Sc2MgIr2Sb2 (space group P-4m2) / DFT-r2SCAN / formation energy per atom -0.8 eV/atom
InSiAsO6 (space group P312, trigonal), temperature: 300 / DFT-HSE06 / lattice thermal conductivity along the c axis at room temperature (BTE, HSE06) 16.16 W m-1 K-1
Sr3Ca3HfSn5O18 (space group P21/m) / DFT-HSE06 / net magnetization 0.0 Bohr magnetons per atom
ThAsH (space group P6_3/mmc, hexagonal) / DFT-HSE06 / calculated Eg 1.1 eV